Simulation summary

When monoclinic NbPdNi2Si4 (Pm, no. 6) is calculated with DFT (PBEsol), the D(E) averaged from about 0.2 eV below to about 0.2 eV above E_F is 0.360 states/eV per atom. We ran r2SCAN+SOC on Ba4Pt2AuZn (P-6m2) (+1.6% biaxial strain in the (11-20) plane) and found that its D(E) averaged from about 0.2 eV below to about 0.2 eV above E_F is 0.704 states/eV per atom. When cubic Pu4As3P (Pm-3m, no. 221) (biaxially strained by +1% in the (001) plane) is calculated with AM05, the D(E) averaged from about 0.2 eV below to about 0.2 eV above E_F is 3.907 states/eV per atom, the spin polarisation of the electronic states near the Fermi level is 97.58 % and the largest atomic spin magnetic moment is 4.914 Bohr magnetons. When tetragonal Fe2CoPt (I4/mmm, no. 139) is calculated with WC, the D(E) averaged from about 0.2 eV below to about 0.2 eV above E_F is 1.118 states/eV per atom, the mean Fermi speed is 2.992 10⁵ m/s, the spin polarisation of the electronic states near the Fermi level is -26.86 %, the largest atomic spin magnetic moment is 2.598 Bohr magnetons, the magnetocrystalline anisotropy energy (MAE, easy axis positive) is 0.228 meV/atom and the magnetocrystalline anisotropy energy density (positive for an easy axis) is 3.009 MJ/m³. We ran HSE06 hybrid DFT on AlYCu2 (Fm-3m) and found that its D(E) averaged from about 0.2 eV below to about 0.2 eV above E_F is 0.267 states/eV per atom and its mean Fermi speed is 8.150 10⁵ m/s. We ran DFT (PBEsol) on rhombohedral RbPrS2 (R-3m, no. 166) (biaxially strained by +0.75% in the (0001) plane) and found that its D(E) averaged from about 0.2 eV below to about 0.2 eV above E_F is 2.128 states/eV per atom, its mean Fermi speed is 0.413 10⁵ m/s, its spin polarisation of the electronic states near the Fermi level is 100 % and its largest atomic spin magnetic moment is 1.910 Bohr magnetons. We ran BEEF-vdW on tetragonal BaSrMnZn2As2O2 (I4mm, no. 107) (remark: doubtful: the average over energy may be far from the value at the Fermi level itself, and can even change the other way) and found that its D(E) averaged from about 0.2 eV below to about 0.2 eV above E_F is 0.232 states/eV per atom and its spin polarisation of the electronic states near the Fermi level is -61.56 %. We ran DFT (PBEsol) on rhombohedral Pt2NiSi3 (R3m, no. 160) (biaxially strained by -1% in the (11-20) plane) and found that its D(E) averaged from about 0.2 eV below to about 0.2 eV above E_F is 0.405 states/eV per atom, its E_strain is 1.398 meV/atom and its half-trace of the in-plane stress tensor (compression negative) is -1.554 GPa. We ran DFT (PBEsol) on rhombohedral Ir3GaB (R-3m, no. 166) and found that its D(E) averaged from about 0.2 eV below to about 0.2 eV above E_F is 0.754 states/eV per atom. We ran DFT-LDA on tetragonal Pd7Al (I4/mmm, no. 139) and found that its D(E) averaged from about 0.2 eV below to about 0.2 eV above E_F is 1.149 states/eV per atom. We ran DFT-LDA on monoclinic Ta4Pd3Au (Pm, no. 6) (biaxially strained by +1% in the (100) plane) and found that its D(E) averaged from about 0.2 eV below to about 0.2 eV above E_F is 0.676 states/eV per atom. We ran AM05 on tetragonal Ca2MgGeN (P4/mmm, no. 123) and found that its D(E) averaged from about 0.2 eV below to about 0.2 eV above E_F is 0.475 states/eV per atom.